Computed values

Q: What does harmonic transition-state theory on RPBE//rev-vdW-DF2 give for CH$_3$CH$_2$C* dissociation to CH$_3$CHC* + H* on the (110) face of the γ phase of TiAl, Al-terminated?
A: The log10 of the forward rate constant in s⁻¹ at 200 °C is 2.8, the log10 of the forward rate constant in s⁻¹ at 300 °C is 4.6, the log10 of the forward rate constant in s⁻¹ at 400 °C is 5.8 and the log10 of the backward rate constant in site⁻¹ s⁻¹ at 300 °C and unit coverages is 4.4.

Task: estimate the LC-ωPBE-D3(BJ)/SMD//B3LYP-D4 result for water-induced Si–Sn bond scission in aqueous Si(OH)$_3$-SnH$_3$ (a molecular model of SiGeSn) (associative pathway in pure water, 3 extra explicit H2O) (remark: this method missed its lab check; the change with temperature is unreliable).
Answer: log10(k$_{Eyring}$/s⁻¹) per bond at 80 °C in pure water -0.8 and log10(k$_{Eyring}$/s⁻¹) per bond at 160 °C in pure water 0.0